Simulation summary

dissociation step SiOC(CF3)(CHC(CF3)(O))(a) → hfac(a) + Si(a) at the (111) face of Rh, hfac: hexafluoroacetylacetonate
functional: harmonic transition-state theory on RPBE//rev-vdW-DF2
base-10 logarithm of the forward reaction rate constant in s⁻¹ at 200 °C: 4.8
base-10 logarithm of the forward reaction rate constant in s⁻¹ at 300 °C: 6.2
base-10 logarithm of the forward reaction rate constant in s⁻¹ at 400 °C: 7.3
log10(k_rev/s⁻¹) at 300 °C, per site at unit coverages: 8.9

gas-phase ion-pair formation e⁻ + Me2NNH2 → (CH3)2NNH⁺ + H⁻ + e⁻, parent molecule: 1,1-dimethylhydrazine
functional: r2SCAN-D4//ωB97X-D3(BJ)
remark: not checked against measurements
0 K thermochemical threshold energy: 9.12 eV

gaseous Ga(NCO), name: (isocyanato)gallium
functional: CCSD(T)//ωB97X-D3(BJ)
remark: not checked against measurements
vertical ionization energy: 10.46 eV
adiabatic IP: 9.87 eV
vertical electron affinity EA_v: 0.23 eV
EA_adiab: 0.35 eV
first VDE of the corresponding monoanion: 0.46 eV

Cu(CF3C(O)CC(CF3)O) moiety bound to the (111) face of elemental copper
functional: rev-vdW-DF2
total net Bader charge summed over the adsorbate atoms: -0.86 e
adsorption-induced work function change at a coverage of one adsorbate per 1.41 nm²: 0.39 eV
largest harmonic frequency of the adsorbed species: 1503 1/cm

Ruddlesden-Popper Sr3Ti2O7 with 1 La for Sr and 1 Sc for Ti in 2 formula units, lowest arrangement found, stress-free, space group P1
functional: r2SCAN+rVV10
remark: not checked against measurements
O contribution to the valence band maximum: 0.97
relative contribution of Ti orbitals to the CB edge: 0.94

NF2 on α-cristobalite SiO2(101) with 4.9 single silanols per nm², not dissociated, surface concentration 0.61E14 cm-2
functional: r2SCAN+rVV10
remark: at best metastable, as a reacted form is lower in r2SCAN+rVV10
deformation energy of the substrate: 0.01 eV
E(adsorbate in adsorbed geometry) − E(relaxed free adsorbate): 0.00 eV
adsorbate-surface interaction energy relative to the deformed fragments: -0.21 eV
nonlocal vdW term of the adsorption energy: -0.12 eV
ΔZPVE upon adsorption: 0.02 eV
highest adsorbate harmonic frequency: 1085 1/cm

fluorosilicate glass (SiOF) with 7% F (modelled as Si36F8O68), reaction Si-O + H2O → Si-OH + H-O of one molecule with one Si-O bond, at one 1.62 Å bond picked as typical, with the attacked Si bonded to 4 O, and the leaving O to 2 Si at an angle of 135° to the bond
functional: rev-vdW-DF2 on r2SCAN+rVV10 geometries
remark: barely checked against measurements; the glass is a bond-switching model; probably about 0.2 eV too low, to judge by coupled cluster on molecules
barrier height ΔE‡ relative to the infinitely separated molecule and glass: 1.29 eV
E_TS − E(lowest state of the molecule beside the bond): 1.68 eV

baddeleyite (zirconia), Zr-site Cd, minimum-energy configuration at every charge state
functional: HSE
remark: not checked against measurements
relaxation volume (charge state -2, electron reservoir at the VBM): 7.1 Å^3
ΔV_rel (q = -2, E_F = E_C): 8.3 Å^3
slope of defect formation energy vs. (001) biaxial tensile strain, charge state -2, Fermi level at VBM: -207 meV/%
rate of change of formation energy with axial tensile strain, stress applied along [100] only, charge -2, electron chemical potential at the valence band maximum: -106 meV/%

aqueous-phase H3O⁺-mediated hydrolysis of the Si–O linkage in phosphosilicate glass modeled as the SiF3-OPO(OH)2 cluster, 3 extra explicit H2O, [etchant] = 1 M, associative pathway
functional: ωB97M-V/SMD//B3LYP-D4
remark: this method missed its lab check; the change with temperature is unreliable; probably too high, as the hydronium must stay beside the bond
largest free energy barrier at 80 °C measured from the reactants or any preceding on- or off-pathway minimum: 39.3 kJ mol⁻¹
log10 of the per-bond transition state theory rate in s⁻¹ at 80 °C in 1 M etchant: 7.1
largest free energy barrier at 160 °C measured from the reactants or any preceding on- or off-pathway minimum: 57.3 kJ mol⁻¹
log10 of the per-bond transition state theory rate in s⁻¹ at 160 °C in 1 M etchant: 6.0

low-density a-InGaZnO4 (ρ = 5.53 g/cm³), O atom (bonded to 1 In and 2 Zn; 3.51 Å from the defect) at an O vacancy (charge +2; the missing O was bonded to 1 Ga and 3 Zn; nearest metals Ga at 2.3 Å, Zn at 2.6 Å, Zn at 3.1 Å, Zn at 3.5 Å and Ga at 3.6 Å)
functional: r²SCAN
remark: such values missed their lab check; a learned potential made the glass
¹⁷O QCC (C_Q): 3.68 MHz
EFG asymmetry parameter η: 0.48

Ce in place of Al at the 180° domain wall on (10-10) in wurtzite AlN, the zigzag inversion boundary IDB*, charge +1, one defect per 93 Å² of wall, wall moving held flat
functional: HSE06 on r2SCAN+rVV10 geometries
remark: not checked against measurements
barrier to domain-wall motion in the defect-free reference, same wall area: 3.071 eV

the reactant complex of the gas-phase protolysis Rh(C2H4)2(acac) + HCOOH → Rh(C2H4)2(HCOO) + Hacac, singlet; Hacac: acetylacetone (enol), acac: acetylacetonate
functional: PW6B95-D3(BJ)//ωB97X-D3(BJ)
remark: not checked against measurements
ΔH(298 K) relative to separated reactants: -34.2 kJ mol⁻¹

diamond cubic Si in Fd-3m, interstitial Cr, charge +1, spin 5/2, about Td symmetry, nucleus: Si with 4 Si at 2.33 to 2.42 Å and 1 Cr at 2.47 Å, 2.47 Å from the atom with the most spin, mean of 4 alike
functional: r2SCAN on HSE06 geometries
remark: the isotropic part lacks core polarization
A_iso(²⁹Si): 6.55 MHz
anisotropic part b of the silicon-29 hyperfine interaction (where A∥ = a + 2b): 0.92 MHz

a free-standing (011) film of 8 cation layers cut from monoclinic (P21/c) HfO2, with 1 HCl taken up on each face per 37 Å² cell
functional: one-shot HSE06 on r2SCAN+rVV10 orbitals and geometries
remark: not checked against measurements
surface energy per unit area (mean of both faces, relative to the crystal and free HCl at 0 K): 0.44 J/m2
E_rel w.r.t. monoclinic P21/c bulk and HCl(g) at 0 K: 126.8 meV per cation
mean HCl uptake energy per molecule, relative to the adsorbate-free film (negative if downhill): -2.741 eV

the reaction CH2CHCH2* → CH2CCH2* + H* on Ru(0001)
functional: optB88-vdW//rev-vdW-DF2
remark: the same calculation in rev-vdW-DF2 missed its lab check
activation barrier relative to the adsorbed reactant: 0.36 eV

Tl in Fm-3m
functional: PBEsol + Boltzmann transport with electron-phonon scattering
remark: the lattice has imaginary phonons at 295 K in one or more functionals; the phonons aren't converged
electron-phonon resistivity ρ_e-ph at T = 295 K: 21.0 micro-ohm cm
carrier mean free path of the electrons at 295 K, as the ρλ product over the electron-phonon resistivity: 3.76 nm